crystal & symmetry & system & functional & calculated E_gap [eV] \\
\hline
MnFePdNi & Pmm2 & - & WC & 0.0 \\
dititanium carbide (Ti2C) & Fd-3m & +1.6% biaxial strain in (110), no Poisson relaxation & LDA & 0.0 \\